Task: estimate the DFT-LDA result for InAsO3 (R3m).
Answer: calculated smallest direct gap 3.446 eV

Q: What does r2SCAN+D3(BJ) give for rhombohedral GaIn$_{3}$Se$_{4}$ (R3m, no. 160) (biaxially strained by +3% in the (0001) plane, cell otherwise fixed)?
A: The mean distance to the nearest neighbour is 2.630 Å, the shortest distance from Ga to its first shell of neighbours is 2.564 Å and the longest distance from Ga to its first shell of neighbours is 2.629 Å.

Q: What does DFT-LDA give for CuGaC4P4 (P-43m)?
A: The static dielectric constant is 4.4.

Task: estimate the GGA-PBEsol result for Lu4Si3GeS4 (I-42m).
Answer: density of states within about 0.4 eV of the Fermi level 0.293 states/eV per atom, shear modulus (Hill average) 63.33 GPa, Young's modulus (Hill average) 156.2 GPa, highest zone-centre vibration of the computed cell 327.4 cm⁻¹, energy of mixing from LuGeS and LuSiS in the P4/nmm structure 2.466 meV/atom and Poisson's ratio (Hill average) 0.233

Task: estimate the r2SCAN meta-GGA result for orthorhombic B$_{4}$PAsSb$_{2}$ (Amm2, no. 38) (biaxially strained by +1.5% in the (010) plane, cell otherwise fixed).
Answer: mean distance to the nearest neighbour 2.108 Å, shortest distance from Sb to its first shell of neighbours 2.223 Å and longest distance from Sb to its first shell of neighbours 2.270 Å

Q: What does DFT-LDA give for L12 Ir$_{3}$Ti?
A: The density of states within about 0.2 eV of the Fermi level is 0.666 states/eV per atom and the mean Fermi velocity is 4.998 10⁵ m/s.

Task: estimate the r2SCAN meta-GGA result for tetragonal CuNb$_{2}$Hf$_{2}$ (I4/mmm, no. 139).
Answer: resistivity at 300 K 30.9 μΩ cm

Q: What does HSE06 hybrid DFT give for PtRh2Ga (Cmmm)?
A: The density of states within about 0.2 eV of the Fermi level is 0.570 states/eV per atom and the mean Fermi velocity is 5.586 10⁵ m/s.